Computed values

trigonal NaCaTmF6 [P3] by r2SCAN → nearest neighbours (Tm–F) 2.24 Å, nearest neighbours (Na–F) 2.28 Å, nearest neighbours (Ca–F) 2.37 Å
NaBi2NbO6 [P21/c] by r2SCAN → nearest neighbours (Nb–O) 2.00 Å, nearest neighbours (Bi–O) 2.17 Å, nearest neighbours (Na–O) 2.40 Å
monoclinic Rb2PmDySe4 [P2/m] by r2SCAN+rVV10 → nearest neighbours (Dy–Se) 2.88 Å, nearest neighbours (Pm–Se) 2.94 Å, nearest neighbours (Rb–Se) 3.39 Å
YCo2As2 [P4/nmm] by r2SCAN → nearest neighbours (Co–As) 2.30 Å, nearest neighbours (Y–As) 3.07 Å
tetragonal Bi2PtO4 [P4/ncc] by r2SCAN → nearest neighbours (Pt–O) 2.03 Å, nearest neighbours (Bi–O) 2.15 Å
monoclinic NaTlZn2Br6 [C2/c] by r2SCAN+rVV10 → nearest neighbours (Zn–Br) 2.35 Å, nearest neighbours (Na–Br) 2.85 Å, nearest neighbours (Tl–Br) 3.21 Å
hexagonal molybdic oxide [P6/mmm] by r2SCAN → nearest neighbours (Mo–O) 1.90 Å
tetragonal HfTaRu2 [P4/mmm] by r2SCAN → nearest neighbours (Ta–Ru) 2.74 Å, nearest neighbours (Hf–Ru) 2.79 Å